## ordered Mg0.75Cd0.25O [C2/m]
r2SCAN results
volume: 10.3 Å³ per atom

## ZrWSn2S8 [C2/m]
PBEsol results
calculated band gap: 0.00 eV

## Li2ScRhO4 [P2/m]
optB88-vdW results
hole mass (harmonic mean over directions): 1.995 m_e

## Ge5Si3 [Pm], +2.4% biaxial strain in the (001) plane
r2SCAN+rVV10 results
energy relative to the unstrained cell: 14.79 meV/atom
mean in-plane stress, positive in tension: 4.405 GPa

## LaMn2AlGaB [P4mm]
PBEsol results
density of states within about 0.2 eV of the Fermi level: 0.617 states/eV per atom
spin polarisation near the Fermi level: -50.35 %
shear modulus (Hill average): 90.49 GPa
Young's modulus (Hill average): 218.9 GPa
elastic constant C11: 290.4 GPa
elastic constant C12: 65.28 GPa

## InAlO3 [R3m]
r2SCAN results
volume: 10.9 Å³ per atom

## K2CdGeS4 [I-4], constrained to the K2CdGeSe4 lattice
r2SCAN results
mean distance to the nearest neighbour: 2.601 Å
mean distance from the S site to its 2 nearest neighbours: 2.437 Å

## RbMg4P2Sb [P4/mmm]
PBEsol results
remark: doubtful
mean electronic relative permittivity: 7.481
mean lattice thermal conductivity at 300 K: 1.406 W/(m K)
lattice thermal conductivity across the c axis at 300 K: 1.945 W/(m K)
lattice thermal conductivity along the c axis at 300 K: 0.329 W/(m K)
mean lattice thermal conductivity at 300 K with a single isotope of each element: 1.446 W/(m K)
long-wavelength refractive index (mean over directions): 2.735

## monoclinic Ga2S3 [Cc], [010] axis strained uniaxially by -1%
PBEsol results
lowest optical phonon at the zone centre (negative if imaginary): 67.29 cm⁻¹

## CeCoIrGe2 [I-4m2]
PET-OMat-S (machine-learned potential) results
volume: 17.5 Å³ per atom

## CdZnGe2Sb4 [I-4]
HSE06 results
calculated smallest direct gap: 0.243 eV

## Ag2CuGaF6 [C2/m]
MGGAC results
remark: doubtful
hole mass (harmonic mean over directions): 3.885 m_e

## LuRuSn [P4/nmm], constrained to the LaRuSn lattice
HSE06 results
density of states within about 0.2 eV of the Fermi level: 0.595 states/eV per atom

## Ba2Cd2Au4ZnHg [C222]
LDA results
remark: doubtful: it includes the strain energy of another functional's geometry
energy of formation: -0.46 eV per atom

## Rb2GaF5 [P4/mmm], constrained to the K2GaF5 lattice
PBEsol results
lowest optical phonon at the zone centre (negative if imaginary): 69.89 cm⁻¹
mean electronic relative permittivity: 2.105
long-wavelength refractive index (mean over directions): 1.451
birefringence (extraordinary less ordinary index): 0.035

## MnScAlS2Se2 [P1]
PBEsol+SOC results
net moment: 0.71 μB per atom